At the GGA-PBE level, hexagonal LaPtPb in P-62m shows a magnetic moment of 0.0 μB/atom.

According to r²SCAN, CrVBO4 in Pnma has a magnetic moment of 0.0 μB/atom.